PET-OMat-S (machine-learned potential) predicts that SnGeO4 [P2_1/c, no. 14] has an ω_max(Γ) of the simulation cell of 670.0 cm-1 and an energy of mixing ΔE_mix (reference states: SnO2 and GeO2, both in space group Pa-3) of -0.223 meV per atom.